Simulation summary

bare W(110), tetraisopropoxohafnium adsorbed on a full inhibitor layer of butanethiol (bound by BuSH → C4H9S* + ½ H2; 6.1 per nm²), 1.48 nm² cell, gas at 10 Pa
functional: transition-state theory on optB88-vdW//r²SCAN+rVV10
remark: not checked against measurements; with estimated vibrations
log10 of the equilibrium fractional coverage by the intact molecule at 250 °C, ignoring reactions: -7.1

amorphous HfO₂ with 6.7×10¹⁴ OH/cm², tetrakis(dimethylamido)hafnium adsorbed on a full inhibitor layer of butanoic acid (bound by nPrCOOH + OH* → C4H7O2* + H2O; 5.0 per nm²), less one molecule per cell,, at a gas pressure of 10 Pa, in a 1.19 nm² simulation cell
functional: transition-state theory on ωB97M-V//r²SCAN+rVV10
remark: not checked against measurements; one patch of a glass that a learned potential made; with estimated vibrations
log10 of the equilibrium fractional coverage by the intact molecule at 250 °C, ignoring reactions: -6.5

amorphous SiO₂ with 4.1×10¹⁴ OH/cm², dicarbonyl(methylcyclopentadienyl)(nitrosyl)molybdenum adsorbed on a full inhibitor layer of bis(dimethylamino)dimethylsilane (bound by SiMe2(NMe2)2 + H* → SiC4H12N* + C2H7N; 2.1 per nm²), less one molecule per cell,, at a gas pressure of 10 Pa, in a 1.45 nm² simulation cell
functional: transition-state theory on HSE06-D3(BJ)//r²SCAN+rVV10
remark: not checked against measurements; one patch of a glass that a learned potential made; the reference layer relaxed to a lower form; the slab has a lower form; with estimated vibrations
log10 of the equilibrium fractional coverage by the intact molecule at 250 °C, ignoring reactions: -6.6

bare Cu(111) surface, tricarbonyl(trimethylenemethane)ruthenium adsorbed on a full inhibitor layer of imidazole (bound by imidazole → C3H3N2* + ½ H2; 6.1 per nm²), less one molecule per cell,, at a gas pressure of 10 Pa, in a 1.48 nm² simulation cell
functional: transition-state theory on r²SCAN+rVV10
remark: not checked against measurements; with estimated vibrations
log10 of the equilibrium fractional coverage by the intact molecule at 250 °C, ignoring reactions: -8.8

clean (100) surface of TiN, H2 adsorbed on a full inhibitor layer of 1-hexyne (bound by BuCCH → C6H9* + ½ H2; 5.6 per nm²), at a gas pressure of 10 Pa, in a 1.78 nm² simulation cell
functional: transition-state theory on optB88-vdW//r²SCAN+rVV10
remark: r2SCAN+rVV10 missed its lab check on layers' densities and losses; may be too slow, as its settled product isn't used
log10 of the equilibrium fractional coverage by the intact molecule at 250 °C, ignoring reactions: -7.7

amorphous Al2O3 with 7.2 OH per nm², Mo(CO)6 adsorbed on a full inhibitor layer of octylphosphonic acid (bound by OctPO3H2 → OctPO3H2*; 4.5 per nm²), less one molecule per cell,, 1.11 nm² cell, gas at 10 Pa
functional: transition-state theory on optB88-vdW//r²SCAN+rVV10
remark: not checked against measurements; one patch of a glass that a learned potential made; the reference layer relaxed to a lower form; the slab has a lower form; with estimated vibrations
log10 of the equilibrium fractional coverage by the intact molecule at 250 °C, ignoring reactions: -5.3

NH₂/NH-terminated amorphous Si₃N₄ (4.3 NH₂/nm², 4.3 NH/nm²), tetrakis(dimethylamido)hafnium adsorbed on a full inhibitor layer of phenol (bound by phenol → C6H5O* + H*; 1.7 per nm²), less one molecule per cell,, at a gas pressure of 10 Pa, in a 1.16 nm² simulation cell
functional: transition-state theory on r²SCAN+rVV10
remark: not checked against measurements; one patch of a glass that a learned potential made; the slab has a lower form; with estimated vibrations
log10 of the equilibrium fractional coverage by the intact molecule at 250 °C, ignoring reactions: -8.1

O-Ru(C₅H₅)(CO)₂*-bearing amorphous Ta₂O₅ (4.7 OH per nm²) from O-H* + Ru(C5H5)(C2H5)(CO)2 → O-Ru(C₅H₅)(CO)₂* + C₂H₆, H2 adsorbed, at a gas pressure of 10 Pa, in a 1.27 nm² simulation cell
functional: transition-state theory on ωB97M-V//r²SCAN+rVV10
remark: not checked against measurements; one patch of a glass that a learned potential made; the slab has a lower form
log10 of the equilibrium fractional coverage by the intact molecule at 250 °C, ignoring reactions: -7.8

bare Ru(101̄0) surface, tetrakis(dimethylamido)hafnium adsorbed on a full inhibitor layer of (dimethylamino)trimethylsilane (bound by SiMe3(NMe2) → SiC5H14N* + ½ H2; 2.2 per nm²), at a gas pressure of 10 Pa, in a 0.92 nm² simulation cell
functional: transition-state theory on optB88-vdW//r²SCAN+rVV10
remark: not checked against measurements; crowded by its periodic images; its electronic state is in doubt; r2SCAN+rVV10's magnetism here may be an artefact; the inhibitors move aside, over an unknown barrier; with estimated vibrations
log10 of the equilibrium fractional coverage by the intact molecule at 250 °C, ignoring reactions: -2.6

bare TiSi₂(001) in the C54 phase, H2 adsorbed on a full inhibitor layer of ethanol (bound by EtOH → C2H5O* + H*; 5.1 per nm²), at a gas pressure of 10 Pa, in a 1.57 nm² simulation cell
functional: transition-state theory on optB88-vdW//r²SCAN+rVV10
remark: r2SCAN+rVV10 missed its lab check on layers' densities and losses; the reference surface relaxed to a lower form; the slab has a lower form
log10 of the equilibrium fractional coverage by the intact molecule at 250 °C, ignoring reactions: -6.1

a-MoO₃ surface (4.1 OH nm⁻²) representing the native oxide of molybdenum, tricarbonyl(trimethylenemethane)ruthenium adsorbed on a full inhibitor layer of ethanol (bound by EtOH + OH* → C2H5O* + H2O; 3.4 per nm²), at a gas pressure of 10 Pa, in a 1.46 nm² simulation cell
functional: transition-state theory on r²SCAN+rVV10
remark: not checked against measurements; one patch of a glass that a learned potential made; with estimated vibrations
log10 of the equilibrium fractional coverage by the intact molecule at 250 °C, ignoring reactions: -7.6

clean (100) surface of TiC, tetrakis(dimethylamido)hafnium adsorbed on a full inhibitor layer of butanethiol (bound by BuSH → C4H9S* + H*; 2.5 per nm²), less one molecule per cell,, at a gas pressure of 10 Pa, in a 1.21 nm² simulation cell
functional: transition-state theory on optB88-vdW//r²SCAN+rVV10
remark: not checked against measurements; crowded by its periodic images; with estimated vibrations
log10 of the equilibrium fractional coverage by the intact molecule at 250 °C, ignoring reactions: 0.0